| Compound | System | Functional | Remark | Shortest Ni-Ni distance within the cluster [Å] | Shortest distance to a surface O atom [Å] | Net Bader charge on the cluster [e] | Net Hirshfeld spin moment on the cluster [μB] | Adhesion energy against the free cluster frozen in this shape (positive if bound) [eV] |
|---|---|---|---|---|---|---|---|---|
| RuO2(110)-supported Ni_4 cluster (bare support) | lowest flat-lying form | PBEsol | the program warned about an electronic state; the slab's magnetism may be an artefact | 2.24 | 1.86 | 1.40 | 2.4 | 8.75 |